Simulation summary

1. Au₃KCs₂C₆ (C2/m): WC (remark: doubtful: it includes the strain energy of another functional's geometry) mixing energy relative to CsAuC₂ and KAuC₂ in the P4/mmm structure 9.270 meV atom⁻¹
2. Au₃K₂CsC₆ (C2/m): WC (remark: doubtful: it includes the strain energy of another functional's geometry) mixing energy relative to CsAuC₂ and KAuC₂ in the P4/mmm structure 13.43 meV atom⁻¹